{"formula": "Ti3Nb4N7", "sg": "R-3m", "xc": "PET-OMat-S (machine-learned potential)", "shear modulus (Hill average) [GPa]": 116.8, "Young's modulus (Hill average) [GPa]": 307.0, "elastic constant C11 [GPa]": 419.7, "elastic constant C12 [GPa]": 167.6, "elastic constant C13 [GPa]": 229.4, "elastic constant C33 [GPa]": 386.4}
{"formula": "UNi2Si2", "sg": "P4/nmm", "xc": "PET-OMat-S (machine-learned potential)", "shear modulus (Hill average) [GPa]": 62.64, "Young's modulus (Hill average) [GPa]": 164.5, "elastic constant C11 [GPa]": 224.7, "elastic constant C12 [GPa]": 89.00, "elastic constant C13 [GPa]": 123.4, "elastic constant C33 [GPa]": 200.2}
{"formula": "CuCd2GaTe4", "sg": "I-42m, no. 121", "xc": "PBEsol", "shear modulus (Hill average) [GPa]": 19.03, "Young's modulus (Hill average) [GPa]": 50.50, "elastic constant C11 [GPa]": 63.69, "elastic constant C12 [GPa]": 40.15, "elastic constant C13 [GPa]": 40.86}
{"formula": "Ba2LaNbO6", "sg": "C2/m", "xc": "PBEsol", "shear modulus (Hill average) [GPa]": 42.92, "Young's modulus (Hill average) [GPa]": 116.0, "Poisson's ratio (Hill average)": 0.351, "longitudinal speed of sound in a polycrystal [km/s]": 5.439, "transverse speed of sound in a polycrystal [km/s]": 2.603}
{"formula": "GeSi6C6Sn", "sg": "R3m", "xc": "SevenNet-0 (machine-learned potential)", "shear modulus (Hill average) [GPa]": 66.29, "Young's modulus (Hill average) [GPa]": 173.9, "elastic constant C11 [GPa]": 259.9, "elastic constant C12 [GPa]": 90.59, "elastic constant C13 [GPa]": 105.3, "elastic constant C33 [GPa]": 264.7}
{"formula": "RuCu3Al3", "sg": "R3m, no. 160", "xc": "PET-MAD-S 1.6 (machine-learned potential)", "shear modulus (Hill average) [GPa]": 57.90, "Young's modulus (Hill average) [GPa]": 150.1, "elastic constant C11 [GPa]": 189.5, "elastic constant C12 [GPa]": 86.53, "elastic constant C13 [GPa]": 79.52, "elastic constant C33 [GPa]": 238.3}
{"formula": "HfZrAg8", "sg": "C2/m, no. 12", "xc": "PET-MAD-S 1.6 (machine-learned potential)", "shear modulus (Hill average) [GPa]": 34.75, "Young's modulus (Hill average) [GPa]": 93.91, "Poisson's ratio (Hill average)": 0.351, "longitudinal speed of sound in a polycrystal [km/s]": 3.819, "transverse speed of sound in a polycrystal [km/s]": 1.830, "elastic Debye temperature [K]": 233.2}
{"formula": "TaPt2Al5", "sg": "I4/mmm, no. 139", "xc": "EAM (force field)", "remark": "doubtful: it relaxed to a cell whose proportions differ from the given one's by over 8%", "shear modulus (Hill average) [GPa]": 27.35, "Young's modulus (Hill average) [GPa]": 76.09, "elastic constant C11 [GPa]": 181.0, "elastic constant C12 [GPa]": 163.3, "elastic constant C13 [GPa]": 114.1, "elastic constant C33 [GPa]": 99.72}
{"formula": "Sn2Te", "sg": "P63/mmc, no. 194", "xc": "PET-OMat-S (machine-learned potential)", "shear modulus (Hill average) [GPa]": 11.42, "Young's modulus (Hill average) [GPa]": 31.29, "elastic constant C11 [GPa]": 45.25, "elastic constant C12 [GPa]": 36.71, "elastic constant C13 [GPa]": 33.80, "elastic constant C33 [GPa]": 63.10}
{"formula": "CaNiCl6", "sg": "R-3, no. 148", "xc": "PBEsol", "shear modulus (Hill average) [GPa]": 11.91, "Young's modulus (Hill average) [GPa]": 31.79, "elastic constant C11 [GPa]": 46.25, "elastic constant C12 [GPa]": 18.75, "elastic constant C13 [GPa]": 26.60}
{"formula": "Ni2AuAgIn2", "sg": "Amm2, no. 38", "xc": "MACE-MPA-0 (machine-learned potential)", "shear modulus (Hill average) [GPa]": 34.94, "Young's modulus (Hill average) [GPa]": 92.04, "Poisson's ratio (Hill average)": 0.317, "longitudinal speed of sound in a polycrystal [km/s]": 3.699, "transverse speed of sound in a polycrystal [km/s]": 1.914, "elastic Debye temperature [K]": 239.4}
{"formula": "CrTi3P4", "sg": "P2/m, no. 10", "xc": "PET-OMat-S (machine-learned potential)", "remark": "not the ground state", "shear modulus (Hill average) [GPa]": 72.05, "Young's modulus (Hill average) [GPa]": 178.0, "Poisson's ratio (Hill average)": 0.235, "longitudinal speed of sound in a polycrystal [km/s]": 6.929, "transverse speed of sound in a polycrystal [km/s]": 4.078, "elastic Debye temperature [K]": 541.9}
{"formula": "AuI", "sg": "Cmcm", "xc": "rev-vdW-DF2", "shear modulus (Hill average) [GPa]": 7.37, "Young's modulus (Hill average) [GPa]": 18.68, "Poisson's ratio (Hill average)": 0.267}
{"formula": "BaSrCu2S2F2", "sg": "P4mm, no. 99", "xc": "PBEsol", "shear modulus (Hill average) [GPa]": 34.72, "Young's modulus (Hill average) [GPa]": 89.82, "elastic constant C11 [GPa]": 131.7, "elastic constant C12 [GPa]": 34.67, "elastic constant C13 [GPa]": 54.28}
{"formula": "Ca3BiO6", "sg": "R-3, no. 148", "xc": "SevenNet-l3i5 (machine-learned potential)", "shear modulus (Hill average) [GPa]": 35.64, "Young's modulus (Hill average) [GPa]": 93.38, "elastic constant C11 [GPa]": 145.1, "elastic constant C12 [GPa]": 74.84, "elastic constant C13 [GPa]": 48.67, "elastic constant C33 [GPa]": 115.6}
{"formula": "Cd4SSeTe2", "sg": "P-4m2, no. 115", "xc": "Stillinger-Weber (force field)", "shear modulus (Hill average) [GPa]": 25.37, "Young's modulus (Hill average) [GPa]": 64.75, "elastic constant C11 [GPa]": 80.39, "elastic constant C12 [GPa]": 26.50, "elastic constant C13 [GPa]": 35.79, "elastic constant C33 [GPa]": 77.55}
{"formula": "Au3VSSe3", "sg": "R3m", "xc": "PET-OMat-S+D3(BJ) (machine-learned potential)", "shear modulus (Hill average) [GPa]": 11.40, "Young's modulus (Hill average) [GPa]": 30.67, "elastic constant C11 [GPa]": 44.13, "elastic constant C12 [GPa]": 22.69, "elastic constant C13 [GPa]": 28.15, "elastic constant C33 [GPa]": 54.48}
{"formula": "RbAg2TlSe2", "sg": "C2/m, no. 12", "xc": "PET-MAD-S 1.6 (machine-learned potential)", "shear modulus (Hill average) [GPa]": 15.33, "Young's modulus (Hill average) [GPa]": 39.77, "highest zone-centre vibration of the computed cell [cm⁻¹]": 184.0, "energy relative to the P-3m1 order with 25% unlike pairs [meV/atom]": 10.94, "Poisson's ratio (Hill average)": 0.297, "longitudinal speed of sound in a polycrystal [km/s]": 2.851}
{"formula": "Hf3ZrSb2As2", "sg": "P-3m1, no. 164", "case": "ordering with P-3m1 symmetry, 20% of pairs unlike", "xc": "PET-MAD-S 1.6 (machine-learned potential)", "shear modulus (Hill average) [GPa]": 60.59, "Young's modulus (Hill average) [GPa]": 153.6, "highest zone-centre vibration of the computed cell [cm⁻¹]": 261.0, "energy relative to the P3m1 order [meV/atom]": 0.257, "Poisson's ratio (Hill average)": 0.267, "longitudinal speed of sound in a polycrystal [km/s]": 4.433}
{"formula": "Sr6CTeCl6", "sg": "P4/mmm, no. 123", "xc": "PET-OMat-S (machine-learned potential)", "shear modulus (Hill average) [GPa]": 17.78, "Young's modulus (Hill average) [GPa]": 43.85, "elastic constant C11 [GPa]": 66.36, "elastic constant C12 [GPa]": 7.56, "elastic constant C13 [GPa]": 7.81, "elastic constant C33 [GPa]": 67.78}
{"formula": "Co2Ga2Se5", "sg": "P-3m1, no. 164", "xc": "LDA", "remark": "doubtful", "shear modulus (Hill average) [GPa]": 24.25, "Young's modulus (Hill average) [GPa]": 62.93, "elastic constant C11 [GPa]": 122.6, "elastic constant C12 [GPa]": 46.36, "elastic constant C13 [GPa]": 24.90, "elastic constant C33 [GPa]": 62.56}
{"formula": "Rb2MgF2I2", "sg": "I4/mmm", "xc": "SevenNet-0 (machine-learned potential)", "shear modulus (Hill average) [GPa]": 7.02, "Young's modulus (Hill average) [GPa]": 17.89, "elastic constant C11 [GPa]": 31.07, "elastic constant C12 [GPa]": 25.47, "elastic constant C13 [GPa]": 5.50, "elastic constant C33 [GPa]": 11.38}
{"formula": "In6GaAs7", "sg": "R3", "xc": "r2SCAN", "shear modulus (Hill average) [GPa]": 30.81, "Young's modulus (Hill average) [GPa]": 78.80, "elastic constant C11 [GPa]": 106.6, "elastic constant C12 [GPa]": 39.00, "elastic constant C13 [GPa]": 32.40}
{"formula": "Mg2Hg2Zn3S7", "sg": "Cm", "xc": "MACE-MPA-0 (machine-learned potential)", "shear modulus (Hill average) [GPa]": 21.95, "Young's modulus (Hill average) [GPa]": 58.57, "Poisson's ratio (Hill average)": 0.334, "longitudinal speed of sound in a polycrystal [km/s]": 4.415, "transverse speed of sound in a polycrystal [km/s]": 2.205, "elastic Debye temperature [K]": 259.5}
{"formula": "La6P2SbAs3", "sg": "Cm", "xc": "PET-OMat-S (machine-learned potential)", "shear modulus (Hill average) [GPa]": 35.18, "Young's modulus (Hill average) [GPa]": 88.90, "Poisson's ratio (Hill average)": 0.263, "longitudinal speed of sound in a polycrystal [km/s]": 4.362, "transverse speed of sound in a polycrystal [km/s]": 2.473, "elastic Debye temperature [K]": 263.8}
{"formula": "K2BaIrO4", "sg": "I-4m2, no. 119", "xc": "MACE-MPA-0 (machine-learned potential)", "shear modulus (Hill average) [GPa]": 22.84, "Young's modulus (Hill average) [GPa]": 59.61, "Poisson's ratio (Hill average)": 0.305, "longitudinal speed of sound in a polycrystal [km/s]": 3.890, "transverse speed of sound in a polycrystal [km/s]": 2.060, "elastic Debye temperature [K]": 260.6}
{"formula": "NiPdSi", "sg": "P4/nmm, no. 129", "xc": "MACE-MPA-0 (machine-learned potential)", "shear modulus (Hill average) [GPa]": 48.56, "Young's modulus (Hill average) [GPa]": 131.7, "elastic constant C11 [GPa]": 227.1, "elastic constant C12 [GPa]": 128.2, "elastic constant C13 [GPa]": 109.1, "elastic constant C33 [GPa]": 226.0}
{"formula": "BeAg2GeS4", "sg": "I-42m", "xc": "PET-MAD-S 1.6 (machine-learned potential)", "shear modulus (Hill average) [GPa]": 26.56, "Young's modulus (Hill average) [GPa]": 70.22, "elastic constant C11 [GPa]": 80.90, "elastic constant C12 [GPa]": 56.76, "elastic constant C13 [GPa]": 51.25, "elastic constant C33 [GPa]": 117.2}
{"formula": "Pb3Sn2HgS6", "sg": "C2/m, no. 12", "xc": "PET-MAD-S 1.6 (machine-learned potential)", "shear modulus (Hill average) [GPa]": 13.53, "Young's modulus (Hill average) [GPa]": 35.05, "Poisson's ratio (Hill average)": 0.295, "longitudinal speed of sound in a polycrystal [km/s]": 2.656, "transverse speed of sound in a polycrystal [km/s]": 1.432, "elastic Debye temperature [K]": 160.1}
{"formula": "La8As2Te4SeS", "sg": "C2/m, no. 12", "xc": "PET-OMat-S (machine-learned potential)", "shear modulus (Hill average) [GPa]": 28.88, "Young's modulus (Hill average) [GPa]": 74.47, "Poisson's ratio (Hill average)": 0.289, "longitudinal speed of sound in a polycrystal [km/s]": 3.938, "transverse speed of sound in a polycrystal [km/s]": 2.145, "elastic Debye temperature [K]": 226.4}
{"formula": "FeCo9Pd2", "sg": "P3m1", "case": "on the lattice of FeCo9Ni2", "xc": "PET-OMat-S (machine-learned potential)", "shear modulus (Hill average) [GPa]": 120.9, "Young's modulus (Hill average) [GPa]": 297.9, "elastic constant C11 [GPa]": 385.7, "elastic constant C12 [GPa]": 117.5, "elastic constant C13 [GPa]": 68.84, "elastic constant C33 [GPa]": 387.2}
{"formula": "Ar", "sg": "R-3m, no. 166", "xc": "rVV10", "shear modulus (Hill average) [GPa]": 2.35, "Young's modulus (Hill average) [GPa]": 6.04, "energy relative to the fcc structure [meV/atom]": -0.01, "Poisson's ratio (Hill average)": 0.283, "experiment": "Ar (solid, Fm-3m): shear modulus 1 GPa (76.8 K, Hill average of single-crystal elastic constants), Young's modulus 2.6 GPa (76.8 K, Hill average of single-crystal elastic constants), Poisson's ratio 0.27 (60 K, sonic)"}